Computed values

formula	system	method	remark	result
O at the Σ3 (111)[1-10] symmetric tilt grain boundary (coherent twin) in fcc Cu	interstitial, 1.51 solute atoms per nm²	r2SCAN + Landauer transport	this method missed its lab check on pure metals' clean boundaries; may not be converged	solute contribution to the specific grain boundary resistance 0.175 fΩ m²; resistance–area product (RA) 0.201 fΩ m²; mean electron reflection probability 18.3 %; Landauer conductance per unit area 0.9111 ×10¹⁵ S/m²
Cl at the Σ7 (21-30)[0001] symmetric tilt grain boundary in hcp Ru	substituting for Ru, 1.64 solute atoms per nm²	LAK + Landauer transport	the same calculation in r2SCAN missed its lab check on pure metals' clean boundaries; may not be converged	solute contribution to the specific grain boundary resistance 0.183 fΩ m²; resistance–area product (RA) 0.763 fΩ m²; mean electron reflection probability 52.9 %; Landauer conductance per unit area 0.6931 ×10¹⁵ S/m²
Ti at the Σ13 (510)[001] symmetric tilt grain boundary in bcc Mo	substituting for Mo, 1.32 solute atoms per nm²	PBEsol + Landauer transport	the same calculation in r2SCAN missed its lab check on pure metals' clean boundaries; may not be converged	solute contribution to the specific grain boundary resistance 0.049 fΩ m²; resistance–area product (RA) 0.609 fΩ m²; mean electron reflection probability 43.7 %; Landauer conductance per unit area 0.7164 ×10¹⁵ S/m²
substitutional Si on the Ni site at the Σ7(321)[1̄11] symmetric tilt grain boundary in CsCl-type NiAl	boundary loaded with 3.26 solute atoms per nm²	r2SCAN + Landauer transport	this method missed its lab check on pure metals' clean boundaries; the solute changed the boundary's structure; may not be converged	solute contribution to the specific grain boundary resistance 0.205 fΩ m²; resistance–area product (RA) 0.944 fΩ m²; mean electron reflection probability 49.7 %; Landauer conductance per unit area 0.5262 ×10¹⁵ S/m²
interstitial N at the Σ3 (111)[1-10] symmetric tilt grain boundary in CsCl-type RuAl	6.49 solute atoms per nm²	LAK + Landauer transport	the same calculation in r2SCAN missed its lab check on pure metals' clean boundaries; the solute hardly binds there; the solute's site lies off the boundary plane; the functionals differ widely on the added resistance; may not be converged	solute contribution to the specific grain boundary resistance 0.47 fΩ m²; resistance–area product (RA) 2.00 fΩ m²; mean electron reflection probability 73.4 %; Landauer conductance per unit area 0.3680 ×10¹⁵ S/m²
interstitial O at the asymmetric 35.4° grain boundary (1 -4 1)/(-11 -4 5) (Σ27) in fcc Rh	site ranked 2 of 146 from the most stable by a learned potential, 1.09 solute atoms per nm²	PBEsol + Landauer transport	the same calculation in r2SCAN missed its lab check on pure metals' clean boundaries	solute contribution to the specific grain boundary resistance 0.020 fΩ m²; resistance–area product (RA) 0.476 fΩ m²; ⟨R⟩ for electrons impinging from the (1 4̄ 1) grain 52.9 %; ⟨R⟩ for electrons impinging from the (1̄1 4̄ 5) grain 52.5 %; Landauer conductance per unit area 1.106 ×10¹⁵ S/m²